gas-phase OH⁺ formation via e⁻ + GaF(OH) → GaF + OH⁺ + 2e⁻ by PBE0-D3(BJ)//ωB97X-D3(BJ) (remark: not checked against measurements) → thermodynamic threshold energy at 0 K 14.84 eV
reaction RuCl3(NH2)(g) + e⁻ → RuCl2(NH2)(g) + Cl⁻(g) by B2GP-PLYP-D3(BJ)//ωB97X-D3(BJ) (remark: not checked against measurements) → thermodynamic threshold energy at 0 K -0.72 eV
capture of a free electron by vapor-phase Fe(C4H6)(CO)3 with dissociation to Fe(C4H6)(CO)2⁻ + CO, ligand: butadiene by ωB97M-V//ωB97X-D3(BJ) (remark: not checked against measurements; the double hybrid and the other functionals disagree) → thermodynamic threshold energy at 0 K 0.06 eV
formation of the Co(CO)(PF3)⁺/NO⁻ ion pair in electron collisions with free Co(CO)(NO)(PF3) molecules by PBE0-D3(BJ)//ωB97X-D3(BJ) (remark: not checked against measurements) → thermodynamic threshold energy at 0 K 8.47 eV
dissociative electron ionisation of an isolated NbO(NH2) molecule into Nb(NH2)⁺, atomic oxygen and 2 outgoing electrons by PBE0-D3(BJ)//ωB97X-D3(BJ) (remark: not checked against measurements) → thermodynamic threshold energy at 0 K 13.68 eV
gas-phase ion-pair formation e⁻ + GaMe(iPr) → Ga(iPr)⁺ + CH3⁻ + e⁻ by PBE0-D3(BJ)//ωB97X-D3(BJ) (remark: not checked against measurements) → thermodynamic threshold energy at 0 K 8.49 eV
gas-phase dissociative ionization e⁻ + AuMe(CO) → AuMe⁺ + CO + 2 e⁻ by PBE0-D3(BJ)//ωB97X-D3(BJ) (remark: not checked against measurements) → thermodynamic threshold energy at 0 K 10.91 eV
gas-phase ion-pair formation e⁻ + Hdmpd → CH3CCHC(CH2)CH3⁺ (rearranged) + CH3⁻ + e⁻, parent molecule: 2,4-dimethyl-1,3-pentadiene by B2GP-PLYP-D3(BJ)//ωB97X-D3(BJ) (remark: not checked against measurements) → thermodynamic threshold energy at 0 K 9.97 eV
capture of a free electron by vapor-phase TiF3(OH) with dissociation to TiF3⁻ + OH by r2SCAN-D4//ωB97X-D3(BJ) (remark: not checked against measurements) → thermodynamic threshold energy at 0 K 3.91 eV
the gas-phase dissociative ionization e⁻ + Mg(NH2)(OtBu) → Mg(OtBu) + NH2⁺ + 2 e⁻ by r2SCAN-D4//ωB97X-D3(BJ) (remark: not checked against measurements) → thermodynamic threshold energy at 0 K 14.38 eV
the gas-phase dissociative ionization e⁻ + Ti(OiPr)2 → Ti(OiPr)⁺ + OiPr + 2 e⁻ by B2GP-PLYP-D3(BJ)//ωB97X-D3(BJ) (remark: not checked against measurements) → thermodynamic threshold energy at 0 K 11.04 eV
gas-phase dissociative electron attachment e⁻ + La(iPr-fmd)2 → La(iPr-fmd) + iPr-fmd⁻, iPr-fmd: N,N'-diisopropylformamidinato by B2GP-PLYP-D3(BJ)//ωB97X-D3(BJ) (remark: not checked against measurements; a ground state's spin is unsure) → thermodynamic threshold energy at 0 K 2.86 eV
I⁻ + GaF2⁺ ion-pair channel of gas-phase GaF2I under electron impact by ωB97M-V//ωB97X-D3(BJ) (remark: not checked against measurements) → thermodynamic threshold energy at 0 K 9.16 eV
gas-phase dissociative electron attachment e⁻ + Sn(OH)(dmamp) → Sn(OH) + dmamp⁻, dmamp: 1-dimethylamino-2-methyl-2-propoxo by B2GP-PLYP-D3(BJ)//ωB97X-D3(BJ) (remark: not checked against measurements) → thermodynamic threshold energy at 0 K 2.39 eV
gas-phase ion-pair formation e⁻ + Hf(NEtMe)3 → Hf(NEtMe)2⁺ (rearranged) + NEtMe⁻ + e⁻ by ωB97M-V//ωB97X-D3(BJ) (remark: not checked against measurements) → thermodynamic threshold energy at 0 K 8.53 eV
the gas-phase dissociative electron attachment e⁻ + RhO3 → RhO2 + O⁻ by CCSD(T)//ωB97X-D3(BJ) (remark: not checked against measurements) → thermodynamic threshold energy at 0 K 1.37 eV
the gas-phase dissociative electron attachment e⁻ + TiF4(NHMe2) → TiF3(NHMe2) + F⁻ by r2SCAN-D4//ωB97X-D3(BJ) (remark: not checked against measurements) → thermodynamic threshold energy at 0 K 2.62 eV
gas-phase dissociative electron attachment e⁻ + InH2(SMe) → InH(SMe) + H⁻ by r2SCAN-D4//ωB97X-D3(BJ) (remark: not checked against measurements) → thermodynamic threshold energy at 0 K 2.18 eV
the gas-phase dissociative electron attachment e⁻ + BH2(SiMe3) → BH2 + SiMe3⁻ by PBE0-D3(BJ)//ωB97X-D3(BJ) (remark: not checked against measurements) → thermodynamic threshold energy at 0 K 2.87 eV
the gas-phase dissociative electron attachment e⁻ + In(MeCp)Me → InMe⁻ + MeCp by r2SCAN-D4//ωB97X-D3(BJ) (remark: not checked against measurements) → thermodynamic threshold energy at 0 K 0.88 eV
gas-phase dissociative electron attachment e⁻ + BMe(OEt) → B(OEt)⁻ (as loosely held pieces) + CH3 by ωB97M-V//ωB97X-D3(BJ) (remark: not checked against measurements) → thermodynamic threshold energy at 0 K 1.49 eV
gas-phase OH⁺ formation via e⁻ + ZrF(OH)2 → ZrF(OH) + OH⁺ + 2e⁻ by ωB97M-V//ωB97X-D3(BJ) (remark: not checked against measurements; a ground state's spin is unsure) → thermodynamic threshold energy at 0 K 18.73 eV
gas-phase dissociative ionization e⁻ + Cu(thd) → Cu⁺ + thd + 2 e⁻, thd: 2,2,6,6-tetramethyl-3,5-heptanedionato by B2GP-PLYP-D3(BJ)//ωB97X-D3(BJ) (remark: not checked against measurements) → thermodynamic threshold energy at 0 K 11.41 eV
gas-phase ion-pair formation e⁻ + InH2(OSiMe3) → InH2⁺ + OSiMe3⁻ + e⁻ by PBE0-D3(BJ)//ωB97X-D3(BJ) (remark: not checked against measurements) → thermodynamic threshold energy at 0 K 7.91 eV
gas-phase dissociative electron attachment e⁻ + GeH3(OiPr) → GeH3⁻ + OiPr by CCSD(T)//ωB97X-D3(BJ) (remark: not checked against measurements) → thermodynamic threshold energy at 0 K 2.24 eV
gas-phase ion-pair formation e⁻ + SiH2(NEtMe) → SiH2⁻ + NEtMe⁺ (rearranged) + e⁻ by PBE0-D3(BJ)//ωB97X-D3(BJ) (remark: not checked against measurements) → thermodynamic threshold energy at 0 K 7.07 eV
gas-phase dissociative ionization e⁻ + iPr-fmd → CH3CHNCHNCH(CH3)2⁺ + CH3 + 2 e⁻, parent molecule: the neutral radical of the N,N'-diisopropylformamidinato ligand by CCSD(T)//ωB97X-D3(BJ) (remark: not checked against measurements) → thermodynamic threshold energy at 0 K 9.63 eV
O⁻ + AsOI⁺ ion-pair channel of gas-phase AsO2I under electron impact by B2GP-PLYP-D3(BJ)//ωB97X-D3(BJ) (remark: not checked against measurements) → thermodynamic threshold energy at 0 K 11.04 eV
gas-phase dissociative ionization e⁻ + TaCl(NMe2) → Ta(NMe2) + Cl⁺ + 2 e⁻ by CCSD(T)//ωB97X-D3(BJ) (remark: not checked against measurements; a ground state's spin is unsure) → thermodynamic threshold energy at 0 K 17.91 eV
dissociative ionization of gaseous SbOF3 into SbF3 + O⁺ + 2 e⁻ by electron impact by PBE0-D3(BJ)//ωB97X-D3(BJ) (remark: not checked against measurements) → thermodynamic threshold energy at 0 K 15.62 eV
gas-phase dissociative electron attachment e⁻ + tBuI → tBu⁻ + I, parent molecule: tert-butyl iodide by r2SCAN-D4//ωB97X-D3(BJ) (remark: not checked against measurements) → thermodynamic threshold energy at 0 K 2.30 eV
the gas-phase ion-pair formation e⁻ + SiF3(O2CH) → SiF3⁻ + O2CH⁺ (rearranged) + e⁻ by CCSD(T)//ωB97X-D3(BJ) (remark: not checked against measurements) → thermodynamic threshold energy at 0 K 10.63 eV